DFT results

Calculations on the 119Sn Mössbauer spectrum of post-perovskite SnCaO3 with DFT (r2SCAN) yield a chemical isomer shift of tin relative to SnO2 or CaSnO3 of 0.20 mm/s, a nuclear quadrupole splitting of Sn of -0.48 mm/s, a Vzz at the Sn nucleus of 5.72 ×10²¹ V/m² and a Sn quadrupolar asymmetry parameter ηQ of 0.34. Calculations on the Ti-Ni-Ir-Zn compound TiNiIrZn (I-4m2) with DFT (r2SCAN) yield a 3d-projected local density of states at the Fermi level per eV per titanium atom of 0.57, a 3d-projected local density of states at the Fermi level per eV per nickel atom of 0.26, a 5d-projected local density of states at the Fermi level per eV per iridium atom of 0.18 and a 3d-projected local density of states at the Fermi level per eV per zinc atom of 0.011. Calculations on cesium potassium lead fluoride (Cs2KPbF8) (P2/m) with DFT (r2SCAN) yield a ΔEf of -2.44 eV per atom. Calculations on Li3KGeO4 (P-1) with DFT (r2SCAN) yield an electron effective mass at 3° from the normal to the bc plane of 0.52 mₑ, an electron effective mass at 13° from [01−1] of 0.53 mₑ and an electron effective mass at 4° from [011] of 0.56 mₑ.